First-principles data

Within PBE+D3, SrGa₂O₄ (#14) is found to have an energy of formation of -2.28 eV per atom.